Within r²SCAN+rVV10, Sn2HfSSe5 (P3m1) is found to have an electron effective mass of 0.40 electron masses.

Within DFT-PBEsol, MgGaF$_{5}$ (P$\bar{1}$, triclinic) is found to have an electron effective mass of 0.62 electron masses.

Within WC, BaTiS4 (C2/c) (-1% biaxial strain in the (100) plane) (remark: doubtful) is found to have an electron effective mass of 2.45 electron masses.

Within DFT-PBEsol, Ba$_{2}$H$_{3}$Br (P$\bar{3}$m1, trigonal) is found to have an electron effective mass of 0.50 electron masses.

AlSbSSe3 (P1) was studied in PBEsol+D3(BJ), where its electron effective mass equals 0.76 electron masses.

C$_{20}$H$_{10}$N$_{2}$ (P$\bar{1}$, triclinic) (under an applied pressure of 6 GPa) was studied in SCC-DFTB+LJ (tight binding) (remark: doubtful), where its electron effective mass equals 7.07 electron masses.

MgMn$_{5}$Te$_{6}$ (P3m1, trigonal) was studied in hybrid DFT (HSE06), where its electron effective mass equals 2.05 electron masses.

SrTaNO$_{2}$ (Pmc2$_{1}$, orthorhombic) (uniaxially strained by +2% along [010], zero transverse strain) was studied in DFT (r2SCAN), where its electron effective mass equals 0.73 electron masses.

Mg$_{2}$SnSiAs$_{4}$ (I$\bar{4}$, tetragonal) was studied in DFT (r2SCAN), where its electron effective mass equals 0.14 electron masses.

Within DFT-PBEsol, K$_{4}$Ag$_{3}$AuZr$_{2}$S$_{8}$ (C2, monoclinic) (uniaxially strained by +1.6% along [001], zero transverse strain) is found to have an electron effective mass of 0.36 electron masses.

Within DFT (LDA), Sc$_{2}$Se$_{3}$ (Fddd, orthorhombic) (uniaxial strain ε = +3% along [001]) (remark: doubtful) is found to have an electron effective mass of 0.42 electron masses.

Within DFT-PBEsol, ordered AlP$_{0.2}$Sb$_{0.8}$ (I$\bar{4}$, tetragonal) (under an applied pressure of 3 GPa) (remark: doubtful) is found to have an electron effective mass of 0.31 electron masses.

Hf$_{4}$TiSSe$_{9}$ (Cm, monoclinic) was studied in optB88-vdW (remark: doubtful: the gap is so narrow that the bands may be inverted), where its electron effective mass equals 0.71 electron masses.

Within vdW-DF-cx, SrMgSn$_{2}$O$_{6}$ (R3, rhombohedral) is found to have an electron effective mass of 0.31 electron masses.

Within hybrid DFT (HSE06), CSe$_{2}$ (P4$_{2}$/mnm, tetragonal) (remark: doubtful) is found to have an electron effective mass of 0.96 electron masses.

Within rVV10, C6H16B2Cl4N2 (P-1) (+1.5% biaxial strain in the (001) plane) is found to have an electron effective mass of 1.06 electron masses.